Computed values

According to r2SCAN, the recoil ejection of HfCl3 from the surface of HCl-dosed clean amorphous HfO2, 5.0 HCl/nm² (kick along the outward normal to the group HfCl3 as a whole with ligands that it shared with its neighbours, which has 3 Hf-O and 2 Cl-Hf bonds to the surface and whose Hf lies 2.27 Å below the highest atom, 1.19 nm² cell at 0 K) (remark: not checked against measurements; a learned potential made the glass) has a rigid separation energy of neutral HfCl3 from the surface (no atoms relaxed) of 12.99 eV.